DFT results

wurtzite-type Al$_{0.75}$Y$_{0.25}$N(0001) capacitor with Zr-terminated ZrN(111) electrodes at zero bias, 8-cation-layer film, minority cations ordered in zigzag chains, rocksalt ZrN electrodes strained to the film lattice, monodomain with sharp interfaces, at the contact where P points toward the electrode; r2SCAN+rVV10 (remark: not checked against measurements); areal density of Y(film)–Zr(electrode) contacts 8.1 per nm²; shortest Y(film)–Zr(electrode) distance 3.33 angstrom; average Y–Zr contact length (Y in the film, Zr in the electrode) 3.35 angstrom